First-principles data

Within RPBE ΔSCF on r2SCAN+rVV10 geometries, a surface Ti atom (bonded to 8 Si, and to O of the adsorbate; 0.1 Å above the adsorbate-free surface's top heavy atom) beside intact adsorbed O2 on bare C54-phase TiSi2(001) (surface concentration Γ = 0.64 nm⁻²) (remark: its lab check passed, but had no case like this; the thin slab distorts; the surface is metastable, as it has a lower form; its calibration, in a metal, may not carry over; at best metastable, as a reacted form is lower) is found to have a core-level Ti 2p3/2 binding energy (from the Fermi level, calibrated to one measured line) of 454.16 eV.
A surface Ti atom (bonded to 5 O and F; 2.8 Å below the surface's top heavy atom; one of 6 alike) of fluorinated anatase TiO2(101), with 5.2 terminal F and 5.2 bridging F per nm² was studied in r2SCAN ΔSCF on r2SCAN+rVV10 geometries (remark: its lab check passed, but had no case like this; its calibration, in a metal, may not carry over; functionals disagree widely; less sure for a transition metal in a compound), where its core-level Ti 2p3/2 binding energy (from the vacuum level, calibrated to one measured line) equals 465.37 eV.
Within r2SCAN ΔSCF, a Ti atom (bonded to 5 N at 2.03 to 2.13 Å and 1 O at 2.14 Å; bonded to the added O; 2.2 Å into the electrode from the electrode's outer plane) at interstitial O (2.3 Å into the electrode from the electrode's outer plane) in a stack of TiN(001)/m-HfO2(010)/TiN(001) stack with 3.7 extra O atoms per nm² (remark: atoms' shifts narrowly missed their lab check; one small model of the interface; includes a wider rearrangement of the stack; atoms move off their sites) is found to have a core-level Ti 2p3/2 binding energy (from the Fermi level, calibrated to one measured line) of 455.21 eV and a core-level Ti 2p binding-energy shift (relative to the mean line inside the electrode without the defect) of 0.24 eV.
A surface Ti atom (bonded to 5 N, and to O of the adsorbate; 0.1 Å below the adsorbate-free surface's top heavy atom; one of 2 alike) beside intact adsorbed MeSO3H on clean TiN(100) slab (surface concentration Γ = 0.86 nm⁻²) was studied in RPBE ΔSCF on r2SCAN+rVV10 geometries (remark: its lab check passed, but had no case like this; its calibration, in a metal, may not carry over; at best metastable, as a reacted form is lower), where its core-level Ti 2p3/2 binding energy (from the Fermi level, calibrated to one measured line) equals 454.79 eV.
Within LAK ΔSCF on r2SCAN geometries, the mean line of the regular Ti atoms inside the electrode in a stack of junction of amorphous HfO2 and amorphous SiO2 between TiN(001) slabs with its oxygen content raised by 1.7 atoms per square nanometer (remark: one small model of the interface) is found to have a core-level Ti 2p3/2 binding energy (from the Fermi level, calibrated to one measured line) of 455.00 eV.
A Ti atom (in C6H18N3Ti; bonded to 3 N, and to 3 O of the surface) of the adsorbed product of the step O-H* + Ti(NMe2)4 → O-Ti(NMe2)3* + HNMe2 on am-Ta2O5 with a surface OH concentration of 4.7 per nm² (surface concentration Γ = 0.79 nm⁻²) was studied in PBEsol ΔSCF on r2SCAN+rVV10 geometries (remark: its lab check passed, but had no case like this; one small patch, and a learned potential made the glass; the surface is metastable, as it has a lower form; its calibration, in a metal, may not carry over; the product may have lower forms; less sure for a transition metal in a compound), where its core-level Ti 2p3/2 binding energy (from the vacuum level of the adsorbate-free surface, calibrated to one measured line) equals 460.73 eV.
A Ti atom (in C9H21O3Ti; bonded to 3 O, and to 2 O of the surface) of the adsorbed product of the step O-H* + Ti(OiPr)4 → O-Ti(OiPr)3* + iPrOH on hydroxylated (-111) surface of monoclinic HfO2 with 2.3 terminal and 2.3 bridging OH groups per nm² (surface concentration Γ = 0.76 nm⁻²) was studied in HSE06 ΔSCF on r2SCAN+rVV10 geometries (remark: its lab check passed, but had no case like this; its calibration, in a metal, may not carry over; the product may have lower forms; less sure for a transition metal in a compound), where its core-level Ti 2p3/2 binding energy (from the vacuum level of the adsorbate-free surface, calibrated to one measured line) equals 462.64 eV.
A Ti atom (in C9H21O3Ti; bonded to 3 O, and to 3 O of the surface) of the adsorbed product of the step O-H* + Ti(OiPr)4 → O-Ti(OiPr)3* + iPrOH on hydroxyl-covered (0001) face of alpha-Al2O3 bearing 15.3 bridged OH groups per square nanometre (surface concentration Γ = 0.73 nm⁻²) was studied in HSE06 ΔSCF on r2SCAN+rVV10 geometries (remark: its lab check passed, but had no case like this; its calibration, in a metal, may not carry over; the product may have lower forms; less sure for a transition metal in a compound), where its core-level Ti 2p3/2 binding energy (from the vacuum level of the adsorbate-free surface, calibrated to one measured line) equals 461.58 eV.
A Ti atom (bonded to 5 N at 1.96 to 2.16 Å and 1 O at 2.16 Å; bonded to the added O; 2.2 Å into the electrode from the electrode's outer plane) at O on N's site (4.3 Å into the electrode from the electrode's outer plane) in a stack of TiN(001)/m-ZrO2(010)/TiN(001) stack with 5.5 extra O atoms per nm² was studied in LAK ΔSCF on r2SCAN geometries (remark: atoms' shifts narrowly missed their lab check; one small model of the interface), where its core-level Ti 2p3/2 binding energy (from the Fermi level, calibrated to one measured line) equals 455.23 eV and its core-level Ti 2p binding-energy shift (relative to the mean line inside the electrode without the defect) equals 0.32 eV.
A Ti atom (bonded to 4 N, and to O of the surface) of intact adsorbed Ti(NMe2)4 on clean amorphous InGaZnO4 surface (surface concentration Γ = 0.86 nm⁻²) was studied in HSE06 ΔSCF on r2SCAN+rVV10 geometries (remark: its lab check passed, but had no case like this; one small patch, and a learned potential made the glass; its calibration, in a metal, may not carry over; at best metastable, as a reacted form is lower; less sure for a transition metal in a compound), where its core-level Ti 2p3/2 binding energy (from the vacuum level of the adsorbate-free surface, calibrated to one measured line) equals 462.17 eV.
A Ti atom (bonded to 1 C at 2.20 Å, 2 O at 2.21 to 2.51 Å and 2 Al at 2.64 to 2.93 Å; 0.3 Å outside the electrode's outer plane) in a stack of (001)-oriented monoclinic HfO2 between (001)-oriented Ti3AlC electrodes was studied in r2SCAN ΔSCF (remark: atoms' shifts narrowly missed their lab check; one small model of the interface; the stack's own moments are left out), where its core-level Ti 2p3/2 binding energy (from the Fermi level, calibrated to one measured line) equals 454.75 eV and its core-level Ti 2p binding-energy shift (relative to the mean line inside the electrode) equals 0.58 eV.